{"formula": "periclase (MgO)", "case": "complex formed by a missing magnesium atom and a substitutional scandium impurity at the magnesium site, charge +1, spin 1, about C2v symmetry, nucleus: Mg with 6 O at 2.00 to 2.23 Å, 2.23 Å from the atom with the most spin, mean of 2 alike", "xc": "r2SCAN on HSE06 geometries", "remark": "HSE06, which gave the structure, may spread the hole too far; the isotropic part lacks core polarization", "²⁵Mg isotropic hyperfine coupling constant [MHz]": 2.19, "²⁵Mg axial hyperfine parameter b (A∥ = a + 2b) [MHz]": -0.31}